Calculated properties

amorphous SiO2 with 4.1 OH per nm², carrying the product of O-H* + Mo(MeCp)(CO)2(NO) → O-Mo(CO)2(NO)* + MeCpH, reaction Mo(CO)2(NO)* + H2 → Mo(CO)(NO)(H2)* + CO, 1.45 nm² cell by r2SCAN+rVV10 (remark: one patch of a glass that a learned potential made; the slab has a lower form) => r(Mo–H) for the bond formed, product structure 1.74 angstrom